amorphous indium gallium zinc oxide with an atomic ratio of In:Ga:Zn = 1:2:1, O atom (bonded to 1 In, 2 Ga and 1 Zn at 1.88 to 2.26 Å), melt-quench model no. 7, without defects
functional: r²SCAN
remark: such values missed their lab check; a learned potential made the glass
oxygen-17 quadrupolar coupling C_Q: 3.26 MHz
EFG asymmetry parameter η: 0.44

amorphous In-Ga-O with In:Ga = 2:1, In atom (neighbours O at 2.11, 2.17, 2.23, 2.26, 2.38 and 2.61 Å; H at 1.86 Å; nearest metal Ga at 3.00 Å; 1.86 Å from the defect) at an O vacancy with one H 2.6 Å away (charge -1; as H on metal; the missing O was bonded to 2 In and 1 Ga; the metals nearest to the vacant site are In at 1.4 Å, In at 1.9 Å, Ga at 2.2 Å, In at 3.4 Å and In at 3.4 Å)
functional: LAK ΔSCF on r²SCAN geometries
remark: not checked against measurements; a learned potential made the glass; metals trap two of the electrons, and in HSE06 such forms are almost never as stable as charge +1; without the cell's charged background, about 0.2 eV higher per unit of positive charge
ΔEB(In 3d) with respect to the pristine-film In average: -0.42 eV

Ir (space group Fm-3m), randomly placed W atoms on Ir sites, 2.9 per 100 lattice sites
functional: PBEsol
D_calc: 22.6 g/cm^3
relative volume difference from the pristine crystal with the same number of sites (uncertain by 0.5 percentage points or more): 0.3 %

amorphous Ga-Zn-O with Ga:Zn = 1:2, Ga atom (with a share of the trapped electrons; neighbours O at 1.90, 1.94 and 1.97 Å; nearest metal Zn at 2.40 Å; 1.92 Å from the defect) at an O vacancy holding one H (charge -1; as H on metal; the missing O was bonded to 2 Ga and 1 Zn; nearest metals Zn at 1.8 Å, Ga at 1.9 Å, Ga at 2.1 Å, Zn at 2.7 Å and Ga at 3.4 Å)
functional: r²SCAN
remark: not checked against measurements; a learned potential made the glass; metals trap two of the electrons, and in HSE06 such forms are almost never as stable as charge +1; without the cell's charged background, about 0.2 eV higher per unit of positive charge; with the core hole its sign may differ
initial-state Ga 1s core-level binding energy shift relative to the Ga average in the defect-free film: -0.05 eV
initial-state chemical shift of the Ga 1s XPS binding energy from the same atom's defect-free value: -0.53 eV

Ru(0001) (clean), band of the symmetric C-H stretch of CH2 bonded to O and Ru (one mode per cell) at the reacting site after the step OMe* → H2C=O* + H* (earlier: OMe is adsorbed alone), 1.0 nm² per periodic cell
functional: r²SCAN+rVV10
remark: not checked against measurements; the product may have lower forms
integrated IR absorption intensity per cell, polarised along the surface normal: 8.0 km/mol

anatase TiO2 (I41/amd) with Sb on 6.25% of the Ti sites (1.8×10²¹ cm⁻³), periodic array of neutral dopants, at the undoped r2SCAN lattice, no spin-orbit coupling
functional: r²SCAN
remark: not checked against measurements
free-electron-to-donor ratio n/ND: 1

β-Si₃N₄(0001) surface terminated with 6.0 NH₂ and 6.0 NH per nm², band of the rock of NH2 bonded to Si (one mode per cell) at the reacting site after the step N-H* + SiH3(NiPr2) → N-SiH3* + HNiPr2, 1.5 nm² per periodic cell
functional: PBEsol
remark: not checked against measurements; the product may have lower forms; rough, from few k-points
in-plane IR intensity per cell (x + y): 140 km/mol

first intermediate in the aqueous cleavage of the Ge-Ge bond of GeH2(OH)-GeH3 (a cluster model of germanium) by water (helped by NH3), 3 further explicit waters, etchant at 1 mol/L, associative path; at this point: adduct
functional: ωB97M-V/SMD//B3LYP-D4
bond order (Wiberg) of the Ge–Ge linkage to the departing fragment: 0.96
IAO atomic charge at the Ge centre: 0.68 e
q_IAO(leaving Ge): 0.22 e

α-cristobalite SiO₂(101) with single silanols (one OH per surface Si) at 4.9 per nm², reaction O-SiMe(OMe)2* + O3 → O-Si(OMe)2(OOOMe)* (oxidant's insertion; following O-H* + SiMe(OMe)3 → O-SiMe(OMe)2* + MeOH; the grafted Si is bonded to one O of the surface), in-plane supercell area 1.63 nm²
functional: r²SCAN+rVV10
remark: not checked against measurements; other bonds change too
E_rxn (product vs. separated reactants): -2.85 eV

F⁻-induced Si–Ge bond scission in the SiGe model cluster SiH₂(GeH₃)-GeH₃ in water, 1 M etchant, 6 more waters treated explicitly, associative channel
functional: LC-ωPBE-D3(BJ)/SMD//B3LYP-D4
remark: this method missed its lab check; the change with temperature is unreliable; ωB97M-V's barriers for Ge and SiGe are far above those from measured etch rates
log10 of the per-bond transition state theory rate in s⁻¹ at 80 °C in 1 M etchant: -2.2

Cu(111) (clean surface), O atom (in C4CoO4; bonded to C; O-C 1.14 Å; one of 2 alike) of reacted Co2(CO)8 (split into 2 × C4CoO4 (on Cu)), adsorbed at an areal density of 1.14/nm²
functional: PBEsol ΔSCF on r²SCAN+rVV10 geometries
remark: not checked against measurements; other products may be lower; a charge-transfer final state, so the main line may lie higher
ΔEB(O 1s) + Φ(adsorbate-free surface), relative to the average over 6 O bonded to C in gaseous Co₂(CO)₈: -1.99 eV

single O vacancy in the near-interface region of an amorphous Al₂O₃/(-201)-oriented β-Ga₂O₃ structure, a-Al₂O₃ side, 3.1 Å from interface 1, site with 3 Al nearest neighbors
functional: HISS
remark: one site in one model; a metastable level in HSE06; the same calculation in HSE06 missed its lab check
thermodynamic transition level ε(+1/0) relative to the β-Ga₂O₃ VBM: 5.17 eV

amorphous HfO₂/monolayer MoS₂ stack, O atom (bonded to 3 Hf at 2.07 to 2.24 Å; 0.0 Å from the defect's centre; 1.5 Å into the amorphous HfO2 from the interface) at an O dangling bond (backed by three Hf) (charge -1; 1.5 Å into the amorphous HfO2 from the interface) in a stack
functional: r²SCAN ΔSCF on HSE06+D3(BJ) geometries
remark: atoms' shifts narrowly missed their lab check; one small model of the interface
O 1s binding energy shift relative to the average inside the defect-free amorphous HfO₂: -1.23 eV

ferroelectric orthorhombic HfO₂, nitrogen-for-oxygen substitution (N_O), on O bonded to 3 Hf at 2.10 Å on average, magnetization 1 μB per cell at charge +2 and 0 μB per cell at charge +1, not the lowest-energy form at charge +1
functional: r²SCAN + one-dimensional multiphonon theory with HSE06 coupling
remark: from an extrapolated curve; such values missed their lab check badly, and real capture can be far faster
direct NMP hole capture cross section, 300 K, charge state +1: 2.6e-17 cm²

NbN (space group P-6m2, no. 187), vacancy-mediated rhenium diffusion, substitutional on the Nb site, paired with V_Nb
functional: optB86b-vdW on r²SCAN geometries
remark: not checked against measurements
solute–vacancy binding energy (positive = attractive): 0.15 eV

AlI₃* → AlI₂* + I* on Al₃Ti(110), Al-terminated, 3.6 N(CH₃)₂ nm⁻² precoverage, slab cell with a surface area of 1.4 nm²
functional: rev-vdW-DF2
remark: this method missed its lab check on clean surfaces' barriers; the barrier may be too high, as the path starts above the reactants' lowest state; the saddle has no imaginary mode on a rigid slab; the layer rearranges into a higher form than its reference, and a lower one may exist
saddle-point energy with respect to the gaseous reactant: -0.40 eV
ΔΔE_TS (covered − clean, each vs. gas phase): 2.03 eV

fragmentation of adsorbed WF₆ into adsorbed WF₅ and one fluorine adatom on the Si-terminated (112) face of tetragonal WSi₂ with silicon predeposited at an areal density of 14.5 atoms/nm², slab cell with a surface area of 1.24 nm²
functional: harmonic transition-state theory on RPBE//rev-vdW-DF2
remark: an adsorbed state may be short-lived; the search may have missed a lower arrangement of the layer; the saddle is mainly another motion than the bond's breaking; may be too fast, as any rise to the separated fragments isn't counted
log10 of the rate constant of the forward reaction in s⁻¹ at 200 °C: 8.9
log10 of the rate constant of the forward reaction in s⁻¹ at 300 °C: 9.4
log10 of the rate constant of the forward reaction in s⁻¹ at 400 °C: 9.8

cubic Y2O3 (space group Ia-3), Ca on Y's site next to N on O's site, charge +1, C1 symmetry, atom: the defect's N, with 1 O, 1 Ca and 2 Y as neighbours
functional: r²SCAN
on-site force constant along the stiffest axis (all other atoms fixed): 28.5 eV/Å²
on-site force constant along the intermediate principal axis (all other atoms fixed): 6.68 eV/Å²
on-site force constant along the softest direction (all other atoms fixed): 3.42 eV/Å²

beta-Ga₂O₃, sulfur–zinc defect pair (S_O–Zn_Ga), charge 0, spin 1/2, on the Ga site with 4 O at a mean 1.84 Å and the O site with 3 Ga at a mean 1.91 Å, about Cs symmetry, nucleus: O with 3 Ga at 1.84 to 1.95 Å, 2.89 Å from the atom with the most spin, mean of 2 alike
functional: HSE06
remark: this charge is never the stable one
¹⁷O isotropic hyperfine coupling constant: -13.7 MHz
anisotropic ¹⁷O hyperfine coupling constant b (A∥ = a + 2b): -7.22 MHz
¹⁷O nuclear quadrupole coupling e²Qq/h: 5.24 MHz
EFG asymmetry parameter η: 0.46
Voronoi spin population of the atom: 0.042 electrons
s contribution to the site's PAW-sphere spin magnetisation: 0.002 electrons

amorphous In-Zn-O with In:Zn = 1:2, Zn atom (bonded to 4 O; 3.87 Å from the defect) at an O vacancy holding one H (charge +1; as H on metal; the missing O was bonded to 1 In and 3 Zn; nearest metals Zn at 1.9 Å, Zn at 1.9 Å, In at 2.4 Å, Zn at 2.8 Å and In at 3.0 Å)
functional: r²SCAN
remark: such values missed their lab check; a learned potential made the glass; includes a lasting rearrangement of the glass
QCC C_Q for Zn-67: -20.4 MHz
EFG asymmetry parameter η: 0.83

amorphous Ta2O5, reaction Ta-O + HBr → Ta-Br + H-O of one molecule with one Ta-O bond, at one 1.9 Å bond picked for a low transition state and for a low product, with the attacked Ta bonded to 5 O, and the leaving O to 2 Ta at an angle of 147° to the bond, in the product
functional: r²SCAN+rVV10
remark: a learned potential made the glass; other bonds change too; the attacked bond doesn't fully break
d(Ta–O) between the attacked and leaving atoms: 2.14 Å
d(Ta–Br) between the attacked atom and the Br from the molecule: 2.67 Å
distance between the Br of the molecule and the transferred H: 3.63 Å
O···H distance (leaving atom to transferred atom): 0.98 Å

initially bare Al(111), then modified (added Cl: 4.8 per nm²), recoil ejection of AlCl from the surface, kick along the outward normal to the group fragment of 1 Al and 1 Cl as a whole, which has 3 Al-Cl bonds to the surface and whose Al lies 2.08 Å below the highest atom, 0.83 nm² cell at 0 K, one trajectory after a recoil of 6.75 eV
functional: r²SCAN molecular dynamics
polar angle of the AlCl₃ flight direction upon escape from the surface: 10 °
surface-parallel component of the AlCl₃ translational energy at escape: 0.01 eV
rovibrational kinetic energy of AlCl₃ as it clears the surface: 2.35 eV
kinetic energy Ek of the slab as the AlCl₃ comes free of the surface: 0.55 eV
displacement of the most displaced slab atom as the departing AlCl₃ clears the surface: 0.84 Å

amorphous In-Zn oxide (In:Zn = 5:1), O atom (bonded to 3 In and 1 Zn; 2.74 Å from the defect) at an O vacancy holding one H (charge +1; as H on metal; the missing O was bonded to 3 In; nearest metals In at 1.9 Å, In at 2.0 Å, In at 2.1 Å, In at 3.6 Å and In at 3.7 Å)
functional: r²SCAN
remark: such values missed their lab check; a learned potential made the glass; the sign means little, as η is near 1
oxygen-17 quadrupolar coupling C_Q: 3.05 MHz
EFG asymmetry parameter η: 0.97

amorphous SiOₓ with x = 1.75 (modelled as Si40O70), one triplet O2 molecule, at one cell's lowest site, centred 3.26 Å from the nearest atom of the undisturbed glass, closest contact O to O 3.21 Å, at rest
functional: r²SCAN+rVV10
remark: the glass is a bond-switching model; the search can miss sites where the gas takes an electron or reacts
ω_harm of the guest (highest mode, fixed host): 1630 cm-1
2nd highest harmonic frequency of the guest (host atoms fixed): 80 cm-1
3rd highest harmonic vibrational wavenumber of the guest in the rigid glass: 70 cm-1
rigid-host harmonic frequency ω of guest mode 4 (in descending order of frequency): 50 cm-1
rigid-host harmonic frequency ω of guest mode 5 (in descending order of frequency): 30 cm-1

TiSi₂ (space group Fddd, no. 70), Ar trapped at a vacancy of Si
functional: r²SCAN
remark: not checked against measurements; the small cell strains the interstitial, raising its energy
log10 of the vacancy-to-host-atom ratio at which half of the argon is trapped at 100 °C: -62.2
log10 of the vacancy-to-host-atom ratio at which half of the argon is trapped at 400 °C: -34.5
log10 of the vacancy-to-host-atom ratio at which half of the argon is trapped at 800 °C: -21.7

amorphous indium gallium zinc oxide with an atomic ratio of In:Ga:Zn = 1:3:2, O atom (bonded to 1 In and 2 Ga; 2.86 Å from the defect) at interstitial H (charge -1; as a hydroxyl; nearest metals Ga at 2.4 Å, Ga at 2.7 Å, Ga at 2.7 Å, Zn at 2.7 Å and Zn at 2.7 Å)
functional: HSE06 on r²SCAN geometries
remark: such values missed their lab check; a learned potential made the glass; metals trap two of the electrons, and in HSE06 such forms are almost never as stable as charge +1; includes a lasting rearrangement of the glass
oxygen-17 quadrupolar coupling C_Q: 6.23 MHz

θ-Al2O3 (space group C2/m), Fe migration by the interstitial mechanism, path: the lowest for long-range travel along one line, charge +1
functional: r²SCAN
remark: not checked against measurements
E_mig: 0.25 eV
ΔVm (> 0 if the migration barrier rises under compression): 0.2 Å³

diamond (C), magnesium–carbon defect pair (Mg_C–Cᵢ), charge -1, spin 1/2, about Cs symmetry, nucleus: C with 4 C at 1.46 to 1.59 Å, 2.22 Å from the atom with the most spin, mean of 2 alike
functional: HSE06
isotropic ¹³C hyperfine coupling constant: 63.7 MHz
dipolar part of the ¹³C hyperfine interaction, (A∥ − A_iso)/2: 5.70 MHz
Voronoi spin population of the atom: 0.042 electrons
s contribution to the site's PAW-sphere spin magnetisation: 0.009 electrons
Np↑ − Np↓ in the atom's PAW sphere: 0.026 electrons

interstitial Li atom in the vicinity of the SiO₂/Si₃N₄ interface, 3.2 Å into the amorphous SiO2 from interface 2, bonded to 3 O at charge +1, Fermi level at the VBM of amorphous Si3N4, against bcc Li
functional: HISS
remark: one site in one model; a hybrid's energy for a metal is a doubtful reference; not checked against measurements
E^f (q = +1): -3.93 eV

glassy La₂O₃, reaction La-O + HBr → La-Br + H-O of one molecule with one La-O bond, for one 2.48 Å bond chosen as representative, with 7 O around the La under attack and 4 La around the leaving O, at 93°, 98° and 103° to the bond
functional: rev-vdW-DF2 on r²SCAN+rVV10 geometries
remark: the same calculation in r2SCAN+rVV10 missed its lab check on reaction energies; a learned potential made the glass; other bonds change too; the search is unsure in glasses with a metal; the molecule falls apart with no barrier; the attacked bond doesn't fully break; includes a lasting rearrangement of the glass
reaction energy ΔE referenced to the isolated molecule and the bare glass, negative if favorable: -0.85 eV

Rh(111) (clean), band of the antisymmetric C-H stretch of CH3 bonded to C (the highest in wavenumber of 3 such; 2 modes per cell) at the reacting site after the step ZnEt2 → ZnEt* + Et*, 1.0 nm² per periodic cell
functional: rev-vdW-DF2
remark: the product may have lower forms
mean length of the bonds involved in the stretch: 1.104 Å

Co adatom on a free-standing 1H-MoSe₂ monolayer with two neighbouring V_Se2 column vacancies, top and bottom Se missing in each, transition state for permeation through the layer
functional: r²SCAN+rVV10
remark: the path didn't fully converge
local magnetic moment on the Co atom from Hirshfeld partitioning: 1.99 μB